DFT results

1. Pm-3m YAg(110) on P63/mmc MnBi(10-10): r²SCAN+rVV10 work of interfacial separation 1.82 J/m^2, closest atomic contact across the interface 2.88 Å, contact potential difference (CPD) -0.96 eV
2. ZnSnAs2 (100)/BeSe (100) heterointerface: r²SCAN+rVV10 with HSE06 band edges VBO (ZnSnAs2 − BeSe) 1.54 eV, CBO (ZnSnAs2 − BeSe) -1.15 eV
3. IrP3 (110) on Li2S (110): r²SCAN+rVV10 work of interfacial separation 1.10 J/m^2, closest atomic contact across the interface 2.46 Å, interface dipole (ID) 1.05 eV
4. LiNbO2 (0001)/La4Ti3O12 (0001) heterointerface: r²SCAN+rVV10 with HSE06 band edges VBO (LiNbO2 − La4Ti3O12) 3.69 eV, CBO (LiNbO2 − La4Ti3O12) 1.56 eV